Simulation summary

At the r²SCAN level, substitutional In on the Zn site (next to 4 S) in Zn2SSe (P-4m2) (1 in every 16 substituted) shows a lattice constant a of 3.949 Å, a lattice constant c of 11.13 Å, a mean distance from the doped site to its 4 nearest neighbours of 2.612 Å and a change in volume per atom of 2.852 %.

According to PET-OMat-S (machine-learned potential), Bi7Si (Pm-3m) has a shear modulus (Hill average) of 14.22 GPa, a Young's modulus (Hill average) of 38.48 GPa, an elastic constant C11 of 126.5 GPa, an elastic constant C12 of 2.25 GPa, an elastic constant C44 of 1.61 GPa and a highest zone-centre vibration of the computed cell of 74.75 cm⁻¹.